crystal & symmetry & system & theory & remark & result \\
\hline
HfZrO$_3$Te & - & neutral Hf vacancy ($\mathrm{V_{Hf}}$) in a sheet, 24-atom cell & WC & doubtful & net spin magnetic moment per cell 0.445 Bohr magnetons; maximum atom-resolved spin moment 0.109 Bohr magnetons \\
InAlS$_3$ & No. 148 & neutral In vacancy ($\mathrm{V_{In}}$), 30-atom cell & DFT-PBE & doubtful & net spin magnetic moment per cell 3.002 Bohr magnetons \\
PbSb$_2$O$_3$S$_3$ & No. 8 & Ge-on-Sb substitution ($\mathrm{Ge_{Sb}}$), 1 in 6 & DFT (LDA) & doubtful & net spin magnetic moment per cell 0.000 Bohr magnetons; maximum atom-resolved spin moment 0.000 Bohr magnetons \\
In$_2$CS & No. 160 & neutral In vacancy ($\mathrm{V_{In}}$) (4-fold site), 28-atom cell & DFT-PBEsol & doubtful: the moment doesn't fit the electron count, so bands are partly filled on this k-mesh & net spin magnetic moment per cell 1.222 Bohr magnetons; maximum atom-resolved spin moment 0.298 Bohr magnetons \\
NbFeB & No. 157 & neutral B vacancy ($\mathrm{V_{B}}$) (6-fold site), 27-atom cell & DFT-PBE & doubtful & net spin magnetic moment per cell 2.661 Bohr magnetons \\
monoclinic InGaAl4N6 & Cm & H_i^0 defect, 36-site supercell & DFT-PBEsol & doubtful: the k-mesh, or the interpolation on it, may be too coarse & net spin magnetic moment per cell 0.926 Bohr magnetons \\
α-cristobalite-like carbon dioxide & - & neutral Li interstitial ($\mathrm{Li_{i}}$), 24-atom cell & DFT-PBEsol & - & net spin magnetic moment per cell 0.999 Bohr magnetons; maximum atom-resolved spin moment 0.242 Bohr magnetons \\
MnNbO$_4$ & No. 65 & W-on-Nb substitution ($\mathrm{W_{Nb}}$), 1 in 6 & DFT-PBE & doubtful & net spin magnetic moment per cell 0.194 Bohr magnetons; maximum atom-resolved spin moment 3.774 Bohr magnetons \\
SnGe$_2$Si$_3$N$_8$ & No. 6 & neutral Ge vacancy ($\mathrm{V_{Ge}}$) (site 2 of 2), 28-atom cell & DFT-PBEsol & doubtful: the moment doesn't fit the electron count, so bands are partly filled on this k-mesh & net spin magnetic moment per cell 2.559 Bohr magnetons; maximum atom-resolved spin moment 0.572 Bohr magnetons \\
MnSe2O6 & P21/c & Sb substituting for Se, 12.5% Sb & WC & - & net spin magnetic moment per cell 11 Bohr magnetons; maximum atom-resolved spin moment 2.674 Bohr magnetons \\
SrTiGeO5 & P21/c & Ga substituting for Ge, 1 in 4 & revPBE & - & net spin magnetic moment per cell 0.999 Bohr magnetons; maximum atom-resolved spin moment 0.244 Bohr magnetons \\
Li$_2$MnN$_2$ & No. 164 & C-on-N substitution ($\mathrm{C_{N}}$), 4.17% C & DFT-r2SCAN & - & net spin magnetic moment per cell 35 Bohr magnetons; maximum atom-resolved spin moment 2.674 Bohr magnetons \\